First-principles data

Within r2SCAN, hexagonal ScCd<sub>2</sub> in P6/mmm, hexagonal is found to have a phonon frequency ω of the strongest Raman-active mode with ω > 50 cm⁻¹ of 166 1/cm and a frequency of the highest optical mode at q = 0 neglecting LO–TO splitting of 166 1/cm.
Within r2SCAN, Ag3NbSe4 in P-43m (remark: with a line 75% as strong at 226 cm⁻¹) is found to have a phonon frequency ω of the strongest Raman-active mode with ω > 50 cm⁻¹ of 167 1/cm.